First-principles data

1. Ga2RhTi3 in No. 123: r²SCAN d ln μ/d ln V of the magnetic moment μ 3.30, modulus of hydrostatic compression 141 GPa
2. Ce4N2S3 in C2/m: r²SCAN avg. Bader charge (Ce) 1.86 e, avg. Bader charge (N) -1.66 e, avg. Bader charge (S) -1.37 e
3. Ba2SrGa2Sn2 in Immm: r²SCAN ρλ figure of merit along the worst transport axis 270 ×10⁻¹⁶ Ω m²
4. Cs5P2I in No. 140: r2SCAN+rVV10 energy above hull (E_hull) 9 meV atom⁻¹, cohesive energy per atom 2.33 eV per atom, density 4.03 g/cm3, formation energy E_f calculated with spin–orbit coupling (SOC) -0.774 eV per atom